First-principles data

With mTASK, we obtain for O1-NiO2 (space group P-3m1) (+3% uniaxial strain along [0001]) a hole mass (harmonic mean over directions) of 3.112 m_e.
With MVS, we obtain for LuScMn4C4 (space group F222) (+3.6% biaxial strain in the (001) plane, other dimensions held) a density of states within about 0.2 eV of the Fermi level of 0.792 states/eV per atom.
Calculations on Pt$_{2}$B (space group Pnnm) (at 8 GPa) with DFT (r2SCAN) yield a volume of 12.7 Å³ per atom.
Calculations on Co$_{3}$Ta (space group I4/mmm) (on the lattice of TaIr3) with DFT-PBEsol yield a mean distance to the nearest neighbour of 2.723 Å and a mean distance from the Co site to its 12 nearest neighbours of 2.749 Å.